| formula | space group | system | functional | remark | result | measured |
|---|---|---|---|---|---|---|
| BaHAt | No. 129 | neutral native Ba interstitial ($\mathrm{Ba_{i}}$), 24-atom cell, from the pure elements | rVV10 | doubtful: it includes the strain energy of another functional's geometry | defect formation energy 4.26 eV | - |
| FeCo$_5$Ni$_2$ | No. 139 | - | DFT (PBEsol) | - | formation energy per atom 0.02 eV per atom | - |
| CaMg$_5$Pt$_6$ | No. 65 | - | PET-MAD-S 1.6 (machine-learned potential) | - | formation energy per atom -0.88 eV per atom | - |
| YAu2 | I4/mmm | (001) surface, 4.5 Å film | PET-MAD-S 1.6 (machine-learned potential) | - | surface energy γ 1.15 J/m² | - |
| Ir$_2$RhAl$_3$ | No. 123 | neutral Ir vacancy ($\mathrm{V_{Ir}}$), 24-atom cell, from the pure elements | OFR2 | - | defect formation energy 1.75 eV | - |
| Pd$_2$GeO$_6$ | No. 12 | two-dimensional crystal, 2 layers | r2SCAN+D3(BJ) | - | electron band mass 1.15 m_e | - |
| Hf$_2$SnSe$_6$ | No. 12 | - | r2SCAN meta-GGA | - | calculated electronic band gap 0.57 eV | - |
| BaLaNO (010) | No. 29 | 8.6 Å film | HISS | - | electron affinity (EA) 0.77 eV | - |
| Ti6CoS2 | P31m | - | r2SCAN meta-GGA | - | mean density of states in a window of roughly ±0.4 eV centred on E$_F$ 0.679 states/eV per atom | - |
| Pt$_2$Te (0001) | No. 194 | 13.0 Å film | r2SCAN meta-GGA | - | mean density of states in a window of roughly ±0.2 eV centred on E$_F$ 0.340 states/eV per atom | - |
| Hf2TaIr | P4/mmm | Pt substituting for Ir, 1 in 8 | optB88-vdW | - | mean density of states in a window of roughly ±0.4 eV centred on E$_F$ 0.847 states/eV per atom | - |
| Hg$_2$Zn$_4$S$_5$Se | No. 156 | neutral S-on-Hg antisite ($\mathrm{S_{Hg}}$) (site 1 of 2), 36-atom cell | r2SCAN meta-GGA | - | mean radial shift ⟨Δr⟩ of the defect's first neighbours (negative if inward) -0.021 angstrom; largest displacement of a host atom 0.981 angstrom | - |
| Ta$_3$Ru$_4$Al (110) | No. 123 | 6.5 Å film | HSE06 hybrid DFT | - | calculated electronic band gap 0.00 eV | - |
| Zr2Ti3NbN6 | Pm | neutral Zr-on-Ti antisite (site 1 of 3), 24-atom cell | r2SCAN+SOC | - | mean density of states in a window of roughly ±0.4 eV centred on E$_F$ 0.361 states/eV per atom | - |
| ZrNi$_2$Sn (10$\bar{1}$0) | No. 194 | 3.7 Å film | HSEsol | - | calculated electronic band gap 0.00 eV | bulk ZrNi2Sn (Heusler, Fm-3m): band gap 0 eV (a metal, no gap) |
| Hf$_3$ZrTi$_2$N$_6$ | No. 123 | neutral Zr-on-Ti antisite ($\mathrm{Zr_{Ti}}$), 48-atom cell | r2SCAN meta-GGA | - | mean density of states in a window of roughly ±0.4 eV centred on E$_F$ 0.373 states/eV per atom | - |